First-principles data

formula	space group	system	method	remark	formation energy [eV/atom]	measured
intermetallic CuSn$_{4}$	I4/mmm, no. 139	-	revPBE	doubtful: it includes the strain energy of another functional's geometry	0.11	-
niobium(IV) telluride (NbTe$_{2}$)	-	nanosheet	PBE	-	-0.43	-
intermetallic Ru$_{2}$Al$_{9}$	P2$_{1}$/c, no. 14	-	SevenNet-0 (machine-learned potential)	-	-0.44	-
intermetallic AgIn$_{2}$Sn$_{2}$	Fmm2, no. 42	-	PBEsol	-	0.05	-
ScGe$_{2}$SbS$_{5}$	P3m1, no. 156	-	rev-vdW-DF2	-	-0.81	-
intermetallic Ba$_{6}$AgIn	P$\bar{6}$m2, no. 187	-	MACE-MPA-0 (machine-learned potential)	-	-0.06	-
Al$_{2}$NP	P$\bar{6}$m2, no. 187	-	r2SCAN	doubtful: it includes the strain energy of another functional's geometry	0.05	-
CdPbTe2	P3m1	-	r2SCAN	doubtful: it includes the strain energy of another functional's geometry	-0.39	-
AlB5N4P2	Cm	-	PBEsol	doubtful: it includes the strain energy of another functional's geometry	-0.47	-
gamma-Ca2SiO4	Pnma	-	PBE	doubtful: it includes the strain energy of another functional's geometry	-3.08	formation enthalpy -2253 kJ/mol (γ, 298 K)
SrSc2NbO6	R32	-	SevenNet-l3i5 (machine-learned potential)	-	-2.90	-
divanadium nitride (V$_{2}$N)	R$\bar{3}$m, no. 166	-	PBE	-	-0.84	V2N (P-31m): formation enthalpy -264.5 kJ/mol, or -0.9138 eV/atom (298 K)
TaMnZn	Ama2	-	PET-OMat-S (machine-learned potential)	-	-0.05	-
ordered Hf$_{0.375}$Ti$_{0.625}$N	P2/m, no. 10	-	r2SCAN	-	-1.96	-
orthorhombic dicadmium stannate	-	-	PBE	-	-1.32	-
NaGaSSe	P$\bar{6}$m2, no. 187	-	PBE+D3(BJ)	-	-0.34	-
intermetallic GdNi$_{2}$Ga$_{9}$	P6/mmm, no. 191	-	PBE+U	-	-0.25	-
intermetallic Fe$_{6}$PtAu	P4/mmm, no. 123	-	MACE-MPA-0 (machine-learned potential)	-	0.03	-
strontium magnesium bromide SrMgBr$_{4}$	R$\bar{3}$m, no. 166	-	PET-MAD-S 1.6 (machine-learned potential)	-	-1.98	-
scandium gallium aluminum nitride ScGaAl$_{2}$N$_{4}$	P$\bar{4}$2m, no. 111	-	SevenNet-l3i5 (machine-learned potential)	-	-1.18	-
Co$_{3}$PdGeSi$_{3}$	R3, no. 146	-	MACE-MPA-0 (machine-learned potential)	-	-0.42	-
AlB$_{2}$N$_{3}$	Fmm2, no. 42	-	rev-vdW-DF2	-	-1.00	-
Pt10HgPbSi2	Pmmm	-	PET-OMat-S (machine-learned potential)	-	-0.34	-
titanium cobalt lead silicide Ti$_{3}$Co$_{3}$PbSi$_{2}$	P$\bar{6}$2m, no. 189	-	r2SCAN	-	-0.42	-